low-density amorphous structure of InGaZnO₄ at 5.24 grams per cubic centimetre, O atom (bonded to 2 Ga and 1 Zn; 2.76 Å from the defect) at an O vacancy holding one H (charge +1; as H on metal; the missing O was bonded to 1 Ga and 2 Zn; nearest metals Ga at 1.6 Å, Zn at 2.0 Å, Zn at 2.1 Å, Zn at 3.4 Å and Ga at 3.6 Å) by LAK on r2SCAN geometries (remark: such values missed their lab check; a learned potential made the glass) => quadrupole coupling C_Q of ¹⁷O 4.91 MHz
amorphous In-Ga-Zn oxide (In:Ga:Zn = 3:1:1), O atom (bonded to 3 In and 1 Ga at 1.89 to 2.20 Å), defect-free, quenched sample 1 by r2SCAN with semicore states (remark: such values missed their lab check; a learned potential made the glass) => quadrupole coupling C_Q of ¹⁷O -2.40 MHz